Simulation summary

When a substitutional N impurity at the O site (next to 2 Al and 1 Ru) in AlO4Ru in P21/c, monoclinic (sublattice concentration 1/24) is calculated with PBEsol (remark: doubtful), the ΔE_sub is 3.4 eV. When a substitutional Ga impurity at the Zn site (site 1 of 3) in HgO3Zn2 in Fdd2, orthorhombic (sublattice concentration 1/8) is calculated with HSE06 (remark: doubtful: it includes the strain energy of another functional's geometry), the ΔE_sub is -1.1 eV. We ran r2SCAN on a substitutional Zr impurity at the Ti site (next to 5 C and 1 N) in CHfNTi in P4mm, tetragonal (sublattice concentration 1/12) and found that its ΔE_sub is 0.0 eV. When a substitutional Sn impurity at the In site in In2Mg5Sr in Immm, orthorhombic (sublattice concentration 1/6) is calculated with HSE06 (remark: doubtful: it includes the strain energy of another functional's geometry), the ΔE_sub is -0.4 eV. We ran PBEsol on a substitutional Ga impurity at the Sn site (site 1 of 2) in InLa12Sn3 in P4/mmm, tetragonal (sublattice concentration 1/6) and found that its ΔE_sub is 1.0 eV. We ran HSE06 on a substitutional Bi impurity at the Sn site in Ag2S3SeSnSr in P1, triclinic (sublattice concentration 1/4) and found that its ΔE_sub is 1.9 eV. We ran PBEsol on a substitutional Pb impurity at the In site in In2Ni4Sr in I4/mcm, tetragonal (sublattice concentration 1/8) and found that its ΔE_sub is 0.4 eV. We ran r2SCAN on a substitutional Ca impurity at the Sr site in GeOSe2Sr in P212121, orthorhombic (sublattice concentration 1/8) and found that its ΔE_sub is 0.4 eV. When a substitutional Mo impurity at the Ta site in Cu2Pt9Ta in P4/mmm, tetragonal (sublattice concentration 1/4) is calculated with N12 (remark: doubtful: it includes the strain energy of another functional's geometry), the ΔE_sub is 1.8 eV. We ran HSE06 on a substitutional Bi impurity at the As site (next to 4 Y and 2 Zr) in As4Y3Zr in Cmmm, orthorhombic (sublattice concentration 1/16) and found that its ΔE_sub is 1.9 eV. We ran HSE06 on V substituting for Ti in TiMo3Si2C6 in P3m1 (1 in 4) and found that its ΔE_sub is 0.4 eV. When Ca substituting for Y in Y2RuNi in P4/mmm (1 in 16) is calculated with PBEsol, the ΔE_sub is 1.1 eV.